HSE06 hybrid DFT run on Rb2CuInCl6 (space group I4/mmm) finished: calculated direct gap Eg^dir = 1.36 eV
r2SCAN meta-GGA run on LuFe2Si2 (space group Pbcm) finished: formation energy = -0.51 eV atom⁻¹
HSE06+D3 run on AgInSiTe4 (space group I-4) finished: net magnetization = 0.00 μB per atom
r2SCAN meta-GGA run on Cs₃ZnF₅ (space group P-43m, #215) finished: formation energy = -2.79 eV atom⁻¹
r2SCAN meta-GGA run on Ni3Al6Si (space group Fmm2) finished: shear modulus G = 79 GPa, Young's modulus (Y) = 197 GPa
r2SCAN meta-GGA run on ScPt₂Be₃ (space group P6/mmm, #191) finished: net magnetization = 0.00 μB per atom
r2SCAN meta-GGA run on LuAuGe (space group P63mc) finished: net magnetization = 0.00 μB per atom
r2SCAN meta-GGA run on BaCaPb (space group P6₃/mmc, #194) finished: net magnetization = 0.00 μB per atom